Simulation summary

r2SCAN+rVV10 gives the reaction SiH2(g) → SiH2* (addition to dangling bonds; the Si atom bridges the two sites) at neighbouring atoms of two dimers in one row (bare Si and bare Si) on clean Si(001) 2×1 (lateral cell area of 2.36 nm²) a zero-point energy correction to the activation energy from the adsorbed state of -0.04 eV.
r2SCAN+rVV10 predicts that the etch step (*O)3SiF + HCl(g) + H2O(g) → (*O)2SiClF + *OH + H2O(g) (HCl breaking the Si-O back bond, with H2O as the proton's relay) on OH-functionalized amorphous SiO2 at 4.1 OH/nm² (at the Si atom initially bonded to one F (1.58 Å) and three O (1.60, 1.61, 1.63 Å), 1.63 Å bond cleaved, 1.45 nm² surface cell) (remark: one patch of a glass that a learned potential made; one site of one small amorphous model; the reference surface relaxed to a lower form; the surface is metastable, as it has a lower form) has a ZPE correction to the activation energy from the adsorbed state of 0.05 eV, a ΔZPE (separated reactants → TS) of 0.19 eV, a change in zero-point energy on co-adsorption of the two molecules before they react of 0.14 eV and a change in zero-point energy from isolated reactants to isolated products of 0.09 eV.